HSE12s predicts that orthorhombic Ta6NiPt3 [Amm2] (-0.75% biaxial strain in the (100) plane) has a cell volume per atom of 16 A^3/atom.